Calculated properties

Calculations on gaseous Al(iPr)Cl (name: chloro(isopropyl)aluminium) with binary-encounter-Bethe (BEB) theory on G0W0 levels//ωB97X-D3(BJ) (remark: not checked against measurements) yield an electron-impact ionization rate coefficient (Maxwellian electrons, kT = 2 eV) of 6.1e-16 m³/s, an electron-impact ionization rate coefficient (Maxwellian electrons, kT = 3 eV) of 4.3e-15 m³/s, an electron-impact ionization rate coefficient (Maxwellian electrons, kT = 5 eV) of 2.5e-14 m³/s and an electron-impact ionization rate coefficient (Maxwellian electrons, kT = 10 eV) of 1.2e-13 m³/s.